YPd2Ga3 (Cmcm, no. 63) by DFT (r2SCAN) -> ε″ (interband, 3 eV) 13, ε″ (interband, 5 eV) 8.0
VFeIrGa (F-43m) by DFT (r2SCAN) -> ε″ (interband, 3 eV) 19, ε″ (interband, 5 eV) 12
Cu3NbO4 (I-42m, no. 121) by DFT (r2SCAN) -> ε″ (interband, 3 eV) 6.3, ε″ (interband, 5 eV) 3.7
Zn4Ga4Al3 (P-1, no. 2) by DFT (r2SCAN) -> ε″ (interband, 3 eV) 10, ε″ (interband, 5 eV) 1.8
Ca4RhPd (C2/c, no. 15) by DFT (r2SCAN) -> ε″ (interband, 3 eV) 6.6, ε″ (interband, 5 eV) 3.9
PrMg2Cu9 (P6_3/mmc, no. 194) by DFT (r2SCAN) -> ε″ (interband, 3 eV) 8.5, ε″ (interband, 5 eV) 6.1
filled skutterudite LaFe4P12 by DFT (r2SCAN) -> ε″ (interband, 0.5 eV) 12, ε″ (interband, 0.75 eV) 3.9, ε″ (interband, 1 eV) 3.1, ε″ (interband, 1.25 eV) 2.0, ε″ (interband, 1.5 eV) 2.1, ε″ (interband, 2 eV) 9.7
YZr (Cmcm, no. 63) by DFT (r2SCAN) -> ε″ (interband, 0.5 eV) 28, ε″ (interband, 0.75 eV) 25, ε″ (interband, 1 eV) 29, ε″ (interband, 1.25 eV) 32, ε″ (interband, 1.5 eV) 30, ε″ (interband, 2 eV) 28